Calculated properties

HSE gives tetragonal AlPt₆Mg (space group P4/mmm, #123) a computed energy band gap of 0.0 eV. r2SCAN+rVV10 gives rhombohedral Ge₂S₃ (space group R3̄, #148) a computed energy band gap of 0.4 eV. HSE gives monoclinic PdTlRbF₃Br (space group Pm, #6) ((001) biaxial strain, ε = -1%) a computed energy band gap of 2.9 eV. optB88-vdW predicts that monoclinic Zn₂Pb₃STe₄ (space group Cm, #8) has a computed energy band gap of 0.7 eV. r²SCAN predicts that tetragonal Ag₃ScLa₂ (space group P4/mmm, #123) (using the Ca₂ScAg₃ cell parameters) has a computed energy band gap of 0.0 eV. HSE12 gives Ti4Ta4CrMo (space group P-1) (-3.6% biaxial strain in the (001) plane) a computed energy band gap of 0.0 eV. HSE predicts that rhombohedral Sc₂AsTe (space group R3̄m, #166) has a computed energy band gap of 0.0 eV. SCAN gives CaPtGeH (space group P4/nmm) a computed energy band gap of 0.0 eV. TM predicts that trigonal Zr₂NbSiC₄ (space group P3m1, #156) has a computed energy band gap of 0.0 eV. HSE12s gives Pb2Ge3C (space group Cm) (on the lattice of Sn2Ge3C) a computed energy band gap of 0.0 eV. HSE predicts that tetragonal Zn₃ScY₂ (space group P4/mmm, #123) has a computed energy band gap of 0.0 eV. HSE gives tetragonal Al₄Hf₂La (space group I4/mmm, #139) (using the LaNb₂Al₄ cell parameters) a computed energy band gap of 0.0 eV. HSEsol predicts that cubic Cu₂Ni₆C (space group Fm3̄m, #225) has a computed energy band gap of 0.0 eV. HSE gives orthorhombic CdCu₂SiS₂Te₂ (space group Fmm2, #42) a computed energy band gap of 1.2 eV. HSE predicts that MgTiPdIn (space group P4mm) (on the lattice of MgTiCuIn) has a computed energy band gap of 0.0 eV. HSE03 gives Mg3PBr3 (space group Pm) (on the lattice of Mg3PCl3) a computed energy band gap of 2.7 eV.